Calculated properties

1. Fe2P2O7 (C2/m), +1% uniaxial strain along [010]: PBEsol+DMFT max. long-lived d moment (PM state) 3.876 μ_B, highest instantaneous on-site magnetic moment of the d electrons 3.893 μ_B
2. Hf<sub>2</sub>IrO<sub>8</sub>Ti (C2/m): MGGAC magnetization M 0.08 Bohr magnetons per atom
3. Ge<sub>4</sub>MnS<sub>5</sub> (I4), fixed MnGe<sub>4</sub>Se<sub>5</sub> cell: hybrid DFT (HSE06) largest local magnetic moment (spin contribution) 4.481 μ_B
4. CrPtRuV (Pmmm): DFT (PBEsol) electronic density of states near the Fermi level (within about 0.2 eV) 0.970 states/eV per atom, average Fermi velocity 4.057 10⁵ m/s